First-principles data

Compound; System; Method; Remark; Closest bonding distance of adsorbate Se to surface W [Å]
H2Se adsorbed on the clean W(110) surface; intact molecule, surface coverage 0.88 nm^-2; vdW-DF2; at best metastable, as a reacted form is lower in r2SCAN+rVV10; 2.81